Crystal	Symmetry	Functional	Remark	Heat of formation [eV per atom]
La6Al2NO	Fm-3m	LDA	-	-1.19
KSbS2	P-3m1	PBEsol	-	-0.70
BaAu2Si	Pmmn	optB88-vdW	-	-0.48
MoGeSi	C2/m	HSE06	doubtful: it includes the strain energy of another functional's geometry	-0.34
Pd4AuCuSn2	Amm2	LDA	-	-0.39
CsRb3AuICl2	Pm	MACE-MPA-0+D3(BJ) (machine-learned potential)	-	-1.56
Ga2Al2BSb5	R3m	PBEsol	-	0.09
MgAuP	P4/nmm	PET-MAD-S 1.6 (machine-learned potential)	-	-0.31